Computed values

| Formula | Space group | Theory | Remark | E_mix (ref. AgAlS2 and AgAlO2, both I-42d) [meV/atom] |
|---|---|---|---|---|
| Ag2Al2SO3 | C2, #5 | PBEsol | doubtful: the cell and its end members may not have kept one structure | -8.266 |